DFT results

## RuTiYO6 (C2/m)
r2SCAN results
lowest zone-centre optical mode frequency: 41 1/cm